CsAgCd2P2 (No. 12) was studied in r²SCAN+rVV10, where its bulk modulus B0 equals 31 GPa. GdFeB2 (Pnma) was studied in r²SCAN, where its bulk modulus B0 equals 147 GPa. Na3Fe2N4 (No. 2) was studied in r²SCAN, where its bulk modulus B0 equals 55 GPa. Within r²SCAN, IrGe (No. 12) is found to have a bulk modulus B0 of 201 GPa. LiMo2S4F (No. 164) was studied in r²SCAN+rVV10, where its bulk modulus B0 equals 55 GPa. Ca2YTaO6 (No. 14) was studied in r²SCAN, where its bulk modulus B0 equals 153 GPa. ReNi2Ir (No. 59) was studied in r²SCAN, where its bulk modulus B0 equals 308 GPa. Within r²SCAN, scheelite-type RbIO4 is found to have a bulk modulus B0 of 23 GPa. Within r²SCAN+rVV10, Ag2TeS3 (No. 9) is found to have a bulk modulus B0 of 31 GPa. Within r²SCAN, Pd2Pt4Cu3Zn3 (No. 123) (without spin polarization) is found to have a bulk modulus B0 of 185 GPa. SrIr2SnAs (No. 129) was studied in r²SCAN, where its bulk modulus B0 equals 131 GPa. Au4In3Sn5 (P21) was studied in r²SCAN, where its bulk modulus B0 equals 60 GPa. NaCa2Ru2Si2 (No. 139) was studied in r²SCAN, where its bulk modulus B0 equals 42 GPa. CeFe2Si2 (No. 139) was studied in r²SCAN, where its bulk modulus B0 equals 116 GPa. Within r²SCAN, beta-Pt2Si is found to have a bulk modulus B0 of 218 GPa. Experiment gives NbIr (P4/mmm) a bulk modulus of 301 GPa (CuAu type). CuAu-type NbIr was studied in GGA-PBE, where its bulk modulus B0 equals 260 GPa. VNi3Al2 (No. 164) was studied in GGA-PBE, where its bulk modulus B0 equals 173 GPa. Tl4BaSnTe4 (No. 166) was studied in r²SCAN+rVV10, where its bulk modulus B0 equals 27 GPa. CsMgBr3 (No. 194) was studied in r²SCAN+rVV10, where its bulk modulus B0 equals 18 GPa. CoBO3 (No. 167) was studied in r²SCAN+U, where its bulk modulus B0 equals 241 GPa. potassium graphite (KC8) was studied in r²SCAN+rVV10, where its bulk modulus B0 equals 113 GPa. Experimentally, Si (cubic, Fd-3m) has a bulk modulus of 100 GPa. Within r²SCAN, Si (P41212) (no spin) is found to have a bulk modulus B0 of 93 GPa. Na2BiSb (P21/c) was studied in r²SCAN+rVV10, where its bulk modulus B0 equals 22 GPa. Within r²SCAN+rVV10, MnGaSb2O6 (P1) is found to have a bulk modulus B0 of 43 GPa.